Computed values

Formula; Space group; Theory; Calculated density [g/cm^3]; Decomposition energy ΔEd (compound minus competing phases) [meV/atom]; Cohesive energy per atom [eV per atom]; Electronic DOS g(EF) [per eV per atom]
Ti₈Fe₁₆AlSi₇; Fm3̄m, cubic; r2SCAN; 6.87; 10; 5.13; 0.32